Calculated properties

According to HSE06 on r2SCAN geometries, an O atom (bonded to 3 In; 3.20 Å from the defect) at interstitial H (charge -1; as H on metal; nearest metals In at 1.8 Å, In at 2.3 Å, Zn at 2.4 Å, Zn at 3.0 Å and Zn at 3.1 Å) in amorphous indium gallium zinc oxide with an atomic ratio of In:Ga:Zn = 2:1:1 (remark: such values missed their lab check; a learned potential made the glass; usually not the lowest form at this charge) has an oxygen-17 quadrupolar coupling C_Q of 4.86 MHz. According to r2SCAN on r2SCAN+rVV10 geometries, 2H-WSe2:As (P63/mmc, [As] = 5.0×10²⁰ cm⁻³, 1.56% of Se sites) (ordered uncharged dopants in a bulk layered crystal, r2SCAN+rVV10-optimized lattice of the undoped material, spin-orbit effects ignored) (remark: the same calculation in HSE06 missed its lab check) has a calculated doping-induced band gap change between the host-like band edges of -0.037 eV. According to r2SCAN+rVV10, an O atom (bonded to H and C, and to W of the surface) of intact adsorbed EtOH on W(110) (clean surface) (coverage 0.88 × 10¹⁴ cm⁻²) has an interatomic distance between bonded O and H atoms of 0.97 Å, an interatomic distance between bonded O and C atoms of 1.46 Å, an O(adsorbate)-W(surface) bond distance of 2.20 Å and a height z (z = 0 at the top heavy atom of the adsorbate-free surface) of 2.3 Å. According to rev-vdW-DF2, the reaction CH3CH2C(O)CHCHCHCH* + O* → CH3CH2C(O)CHCHCHC* + OH* on Ru(0001) (remark: not checked against measurements) has a reaction energy E_rxn, non-interacting separate adsorbates of 0.40 eV. At the r2SCAN+rVV10 level, a free-standing (010) film of 4 cation layers cut from brookite (Pbca) TiO2 (indexed on a 9.2 × 5.4 × 5.1 Å cell, bare) (remark: not checked against measurements; these methods wrongly put other TiO2 phases below rutile) shows an energy difference ΔE relative to the bulk tetragonal rutile (P42/mnm) phase of 449.6 meV per cation and an energy of the parent bulk crystal relative to bulk rutile (P42/mnm) of -15.8 meV per cation. At the DFT (r2SCAN) level, polar orthorhombic (Pca21) ZrO2 with Mg on 3.12% of the cation sites and compensating vacancies on 1.56% of the O sites ((111) layer under equibiaxial strain of -1%, one Zr31MgO63 special quasi-random cell, domain-wall-free polarization reversal through the tetragonal phase) (remark: not checked against measurements) shows a switching barrier Eb of 30.8 meV per formula unit, an energy difference between the reversed and initial states at fixed dopant positions of 9.1 meV per formula unit and a spontaneous polarization Ps (half the switched charge along c) of 49.2 μC cm⁻². According to HSE06 on r2SCAN geometries, a Ga atom (bonded to 4 O; 3.87 Å from the defect) at an O vacancy (charge 0; the missing O was bonded to 1 In, 1 Ga and 1 Zn; nearest metals Ga at 1.5 Å, Zn at 1.6 Å, In at 2.2 Å, Zn at 3.3 Å and Zn at 3.4 Å) in amorphous indium gallium zinc oxide with an atomic ratio of In:Ga:Zn = 2:1:2 (remark: such values missed their lab check; a learned potential made the glass) has a C_Q (e²qQ/h) of ⁷¹Ga of -20.3 MHz. At the r2SCAN with half a core hole level, an O atom (neighbours In at 2.10 Å (which has 5 O), In at 2.12 Å (5 O), In at 2.13 Å (5 O); 2.85 Å from the defect) at an O vacancy (charge +2; the missing O was bonded to 1 In, 1 Ga and 1 Zn; nearest metals Zn at 2.3 Å, In at 2.6 Å, Ga at 2.7 Å, Zn at 3.2 Å and In at 3.4 Å) in amorphous InGaZnO4 (1 eV broadening, energy scale calibrated to ZnO's measured peak) (remark: such values missed their lab check; a learned potential made the glass) shows a photon energy at which the O K-edge absorption cross section first reaches 0.25 Mb of 531.15 eV, an absorption-weighted mean photon energy ⟨E⟩ at the O K edge from 528 to 548 eV of 538.38 eV, an E_peak (O K-edge XAS, peak 1 of 3) of 532.9 eV, an energy of the 2nd of 3 maxima in the oxygen K-edge X-ray absorption spectrum of 539.6 eV and a hν at O K-edge XAS peak 3 of 3 of 542.8 eV. At the BEEF-vdW on rescaled rev-vdW-DF2 geometries level, the oxygen atom adsorbed on the (110) surface of niobium (1.6 oxygen atoms per square nanometre, energetically most favourable site) (remark: the same calculation in rev-vdW-DF2 missed its lab check on pure metals) shows a ΔE_O = E(O*) − E(*) − [E(H2O, gas) − E(H2, gas)] of -2.37 eV. At the ωB97M-V//r2SCAN+rVV10 with a CCSD(T) cluster correction level, the reaction Si-H* + SiH3Cl → Si-SiH3* + HCl on Si(100)-(2×1), with one H on each dimer atom (1.18 nm² cell) (remark: not checked against measurements) shows a reaction energy with the products still adsorbed, referenced to the separated reactants of 0.46 eV, a reaction energy between isolated reactants and isolated products of 0.59 eV and a gaseous product desorption energy of 0.13 eV. According to r2SCAN+rVV10, butylphosphonic acid adsorbed on clean TiSi2(001) with the C54 structure (1.57 nm² supercell) (remark: not checked against measurements; the slab has a lower form) has an adsorption energy of the intact molecule, negative when bound of -2.43 eV. According to r2SCAN+rVV10, the reaction O-H* + WF6 → O-WF5* + HF (first ligand exchange) on SiO2 (amorphous, OH coverage 4.1 nm⁻²) (1.45 nm² supercell) (remark: this method missed its lab check on barriers; one patch of a glass that a learned potential made) has an intrinsic activation energy (adsorbed state to transition state) of 0.54 eV, a TS energy relative to isolated reactants of -0.03 eV, a backward activation energy from the adsorbed product complex of 0.37 eV and an overall barrier for reaction and desorption, taken as the largest uphill energy difference from any earlier to any later state of 0.71 eV. At the r2SCAN+SOC + Boltzmann transport with a constant relaxation time level, CsAgCl3 (I4/mmm) (r2SCAN structure) (remark: the same calculation in r2SCAN missed its lab check on Hall coefficients for a constant mean free path; without dispersion, so weakly bound layers or chains may lie too far apart; the mean Hall coefficient's sign depends on the scattering that is assumed; so anisotropic that a polycrystal's value can lie far from the mean) shows an ordinary Hall effect (OHE) coefficient in a weak a-axis magnetic field at 295 K (negative for electrons) of 27.2 ×10⁻¹⁰ m³/C, a low-field ordinary Hall coefficient RH at 295 K for B ∥ c of -30.4 ×10⁻¹⁰ m³/C and an ordinary Hall coefficient R0 in the weak-field limit at 295 K, averaged over directions (negative for electron-like carriers) of 7.98 ×10⁻¹⁰ m³/C. According to LAK ΔSCF on r2SCAN geometries, an O atom (of a hydroxyl; neighbours Zn at 1.98 Å (which has 4 O), Zn at 2.05 Å (4 O), Zn at 2.21 Å (4 O); H at 0.969 Å; 0.97 Å from the defect) at interstitial H (charge +1; as a hydroxyl; nearest metals Zn at 2.4 Å, Zn at 2.4 Å, Zn at 2.5 Å, Zn at 2.9 Å and Zn at 2.9 Å) in amorphous In-Zn oxide (In:Zn = 1:3) (remark: a learned potential made the glass; without the cell's charged background, about 0.2 eV higher per unit of positive charge) has an EB(O 1s) − ⟨EB(O 1s, defect-free film)⟩ of 2.25 eV. At the CCSD(T)//ωB97X-D3(BJ) level, the dissociative attachment of a free electron to BCl3(AsH3) (gas phase, products BCl2(AsH3)⁻ and Cl) (remark: not checked against measurements) shows a thermochemical threshold at 0 K of 3.32 eV. According to ωB97X-D3(BJ), gaseous SiH2Cl2 (name: dichlorosilane (DCS)) has a Si Hirshfeld charge of 0.35 e, a Hirshfeld partial charge on each hydrogen atom of -0.06 e and a Hirshfeld partial charge on each chlorine atom of -0.12 e. At the ωB97X-D3(BJ) level, gaseous Ru(cod)(CO)⁻ (doublet, anion of: carbonyl(1,5-cyclooctadiene)ruthenium) shows a minimum center–ligand bond length r(Ru–C) of 1.873 Å, a center-to-ligand d_max(Ru–C) of 2.133 Å and a C-Ru-cod angle of 130 degrees. According to DFT (r2SCAN), C at an interstitial site (C_i) in w-aluminum nitride (charge state +2) has a N Bader charge (one atom, 1.2 Å from the defect center) of -1.88 e, an Al Bader charge (one atom, 1.9 Å from the defect center) of 2.42 e, an Al Bader charge (one atom, 2.5 Å from the defect center) of 2.39 e, an average Bader charge of 2 Al atoms 2.6 Å from the defect center of 2.39 e, an average Bader charge of 3 N atoms 2.6 Å from the defect center of -2.33 e and an average Bader charge of 6 N atoms 3.2 Å from the defect center of -2.39 e. At the scalar-relativistic r2SCAN level, an isolated neutral Be–Bi atom pair (lowest state found, E_int/Vnn, with Vnn the nuclear repulsion energy) (remark: not checked against measurements; lacks spin-orbit coupling, which matters here) shows a V(r)/[Z₁Z₂e²/(4πε₀r)] at a separation of 0.8 Å of 0.0217, a V(r)/[Z₁Z₂e²/(4πε₀r)] at a separation of 0.9 Å of 0.0156, a V(r)/[Z₁Z₂e²/(4πε₀r)] at a separation of 1 Å of 0.0113, a V(r)/[Z₁Z₂e²/(4πε₀r)] at a separation of 1.1 Å of 0.00832, a V(r)/[Z₁Z₂e²/(4πε₀r)] at a separation of 1.2 Å of 0.00615 and a V(r)/[Z₁Z₂e²/(4πε₀r)] at a separation of 1.3 Å of 0.00454. According to RPBE//rev-vdW-DF2, the AlCl3* + CuCl* → AlCl4* + Cu* step on the (001) surface of θ-CuAl2 with Al termination (remark: this method puts whole depositions too far uphill; the surface itself rearranges) has a reaction energy E_rxn, non-interacting separate adsorbates of 0.27 eV. According to hybrid DFT (HSE06), wurtzite Al0.67Sc0.33N with Hf on 6.25% of the cation sites and compensating vacancies on 2.08% of the cation sites (stress-free, one quasi-random Al28Sc16Hf3N48 cell) has a clamped static relative permittivity perpendicular to the c axis of 9.56 and a static dielectric tensor component ε33 at fixed strain of 14.08. According to r2SCAN+rVV10//rev-vdW-DF2, the surface reaction Hf(NH2)I2_ads → Hf(NH)I2_ads + H_ads on HfN(100), Hf/N termination (remark: the same calculation in rev-vdW-DF2 missed its lab check; the program warned about an electronic state; the barrier may be too low, as DFT didn't follow the whole path) has a forward activation barrier from the adsorbed reactant of 0.66 eV. At the HSE06 + Boltzmann transport with a constant mean free path level, alpha-MgPd3 (I4/mmm) (r2SCAN structure) (remark: not checked against measurements) shows a [ρ(B) − ρ(0)]/ρ(0) (orbital, B ⊥ J, mean of three axes, Bλ = 100 T nm) of 2.5 %, a [ρ(B) − ρ(0)]/ρ(0) (orbital, B ⊥ J, mean of three axes, Bλ = 1000 T nm) of 53 %, a longitudinal orbital MR (three-axis average, field × mean free path = 100 T nm) of 0.92 % and a longitudinal orbital MR (three-axis average, field × mean free path = 1000 T nm) of 15 %. According to r2SCAN+rVV10, the removal of one surface atom as GeBr4(g) on initially clean Ge(100)-p(2×2) with buckled dimers after adsorption of 7.8 Br atoms per nm² (1.28 nm² surface cell) (remark: not checked against measurements; a rebuilt layer, which a real surface needn't reach; an upper bound) has a ΔE_rem (minimum over sites found, any ligands supplied by the surface) of 2.95 eV.